Computed values

Within HSE06 hybrid DFT, Mn5Sr5O13 (P4/m, no. 83) is found to have a calculated band gap Eg of 2.0 eV.

Within r2SCAN+rVV10, KCd(OCN)3 (Pnma) is found to have a calculated band gap Eg of 4.7 eV.